Simulation summary

Compound, Theory, Work of separation [J/m²], Shortest distance across [Å], Interface dipole [eV]
GaSb(110) (F-43m) grown on SnO2(110) (P4_2/mnm), r2SCAN+rVV10, 1.03, 1.93, -1.35